Calculated properties

Q: What does optB88-vdW//r2SCAN+rVV10 give for the reaction RuO4 → RuO3* + O* at a full inhibitor layer of butyltrihydroxysilane (bound by Si(nBu)(OH)3 → SiC4H11O3* + ½ H2; 5.4 per nm²), less one molecule per cell, on clean (111) surface of copper (in-plane cell area 1.48 nm²) (remark: not checked against measurements; the inhibitors move aside, over an unknown barrier; the reference layer relaxed to a lower form)?
A: The reaction energy (from the separated reactants to the adsorbed products) is -1.11 eV.

Task: estimate the r2SCAN+rVV10 result for the reaction HfCl4 → HfCl3* + Cl* at a full inhibitor layer of CF3C2H4SH (bound by CF3C2H4SH + OH* → C3H4SF3* + H2O; 3.3 per nm²) on OH-terminated amorphous HfO₂ (6.7 OH nm⁻²) (in-plane cell area 1.19 nm²) (remark: not checked against measurements; one patch of a glass that a learned potential made).
Answer: reaction energy (from the separated reactants to the adsorbed products) -0.67 eV